When MgZn$_{2}$Te$_{3}$ [No. 44] is calculated with HSE, the calculated E$_{g}$ (direct) is 2.56 eV and the calculated band gap including spin-orbit coupling is 2.27 eV.

We ran HSE on CaO$_{3}$ [No. 41] and found that its calculated E$_{g}$ (direct) is 4.66 eV.